Simulation summary

formula; case; theory; Al-P internuclear distance across the new bond in the optimized product structure [angstrom]; C-Ga internuclear distance across the new bond in the optimized product structure [angstrom]
(2×4) mixed-dimer phase of the bare GaP(001) surface; "reaction Al(CH3)3(g) → Al(CH3)2* + CH3* (dissociative adsorption; Al(CH3)2 goes to the P atom and CH3 to the Ga atom) at the two atoms of one dimer (bare Ga and bare P), 2.36 nm² cell"; r2SCAN+rVV10; 2.32; 1.97